DFT results

1. a Si dangling bond (backed by two O and one Si) near the interface of SiO2 on Si0.75Ge0.25(110) strained to Si, 1.4 Å into the amorphous SiO2 from interface 1, total charge 0, reaction: Si-H + HF → Si-F + H2: r2SCAN+rVV10 (remark: one path at one site in one model; the products have a lower arrangement; not checked against measurements) ΔE of the final state (reference: passivated site alone at q = 0 and free HF) -1.15 eV